## ThNBr (P4/nmm)
r2SCAN results
formation energy per atom: -2.3 eV per atom

## CuCoNiGe2 (Pm), (4,4) superlattice
r2SCAN results
formation energy per atom: -0.1 eV per atom